Calculated properties

DFT (PBEsol) run on In3Ga2Te3Se2 (I4/mmm) finished: lowest zone-center optical phonon frequency (negative if imaginary) = 25.71 cm-1
EAM (force field) run on TiMo11 (Cmmm) finished: lowest zone-center optical phonon frequency (negative if imaginary) = 137.5 cm-1
PET-OMat-S (machine-learned potential) run on CaMg4La5 (P4/mmm) finished: lowest zone-center optical phonon frequency (negative if imaginary) = 36.28 cm-1
DFT (PBEsol) run on Sc2HfRu3 (P4/mmm) finished: lowest zone-center optical phonon frequency (negative if imaginary) = 78.55 cm-1
PET-OMat-S (machine-learned potential) run on Mg6In2Ga (P-62m) finished: lowest zone-center optical phonon frequency (negative if imaginary) = 48.38 cm-1
DFT (PBEsol) run on Cr2CoGe (F-43m) (remark: doubtful) finished: lowest zone-center optical phonon frequency (negative if imaginary) = 188.6 cm-1
PET-OMat-S (machine-learned potential) run on Ti6BP2 (P-62m) finished: lowest zone-center optical phonon frequency (negative if imaginary) = 201.3 cm-1
PET-OMat-S (machine-learned potential) run on AgSbSe3 (C2/m) finished: lowest zone-center optical phonon frequency (negative if imaginary) = 42.28 cm-1
MACE-MPA-0 (machine-learned potential) run on Co3PtNi3 (P6_3/m) finished: lowest zone-center optical phonon frequency (negative if imaginary) = 94.66 cm-1
PBEsol+D3 run on CsPo (P6_3/mmc) finished: lowest zone-center optical phonon frequency (negative if imaginary) = -61.20 cm-1
PET-OMat-S (machine-learned potential) run on CaFe2SiP (I4mm) finished: lowest zone-center optical phonon frequency (negative if imaginary) = 199.5 cm-1
DFT (PBEsol) run on TaNb5Mo6 (Immm) finished: lowest zone-center optical phonon frequency (negative if imaginary) = 128.4 cm-1
PET-OMat-S (machine-learned potential) run on Co5Pd2 (C2/m) finished: lowest zone-center optical phonon frequency (negative if imaginary) = 101.4 cm-1
PET-OMAD-S (machine-learned potential) run on CuGe2As3 (Imm2) finished: lowest zone-center optical phonon frequency (negative if imaginary) = 58.28 cm-1
PET-OMAD-S (machine-learned potential) run on In3Ga2PSb4 (Imm2) finished: lowest zone-center optical phonon frequency (negative if imaginary) = 34.98 cm-1
DFT (PBEsol) run on ScTiSnN (P6_3mc) finished: lowest zone-center optical phonon frequency (negative if imaginary) = 66.68 cm-1